ordered Cs0.5Rb0.5Fe2As2 [C2/m], spins ferromagnetic | DFT (PBEsol) | volume 20.4 Å³ per atom
Mg3ZnSi2O8 [R-3m], +2.4% biaxial strain in the (0001) plane | SevenNet-0 (machine-learned potential) | energy relative to the unstrained cell 12.12 meV/atom | mean in-plane stress, positive in tension 7.981 GPa
ZrTaNb4N6 [C2/m] | DFT (r2SCAN) | shortest distance from Zr to its first shell of neighbours 2.173 Å | longest distance from Zr to its first shell of neighbours 2.259 Å
Hf5CN4 [R-3m], +1.5% biaxial strain in the (0001) plane | DFT (r2SCAN) | computed band gap 0.00 eV